formula & system & functional & remark & all-site mean magnitude of C_Q (e²qQ/h) for ¹⁷O [MHz] & average absolute ¹⁷O NQCC (C_Q) across the 54 sites bonded to 3 metal cations [MHz] & average absolute ¹⁷O NQCC (C_Q) across the 42 sites bonded to 4 metal cations [MHz] \\
\hline
amorphous InGaZnO4 & 96 O atoms, non-defective cell, melt-quench realization 1 & HSE06 on r²SCAN geometries & such values missed their lab check; a learned potential made the glass & 4.02 & 5.03 & 2.71 \\